| compound | system | theory | remark | stable charge across the gap of Ge [e] |
|---|---|---|---|---|
| Ge dangling bond (backed by two O and one Ge) with added H near the interface of GeO2 on Ge(001) (model 2) | at a depth of 1.2 Å in amorphous GeO2 from interface 1 | hybrid DFT (HSE06) | one site in one model; shallow levels aren't counted; a lower structure may be missing | 0.00 |